Simulation summary

We ran HISS on a near-interface Si dangling bond with two O and one Si back-bonds at SiO₂ on Si(111) (depth 1.4 Å in a-SiO₂ from interface 1, Fermi level at the Si valence-band maximum, referenced to H₂ molecules) (remark: one site in one model; not checked against measurements) and found that its formation energy relative to the H-passivated site (q = +1) is 0.84 eV, its formation energy relative to the H-passivated site (q = 0) is 1.64 eV and its formation energy relative to the H-passivated site (q = -1) is 3.67 eV.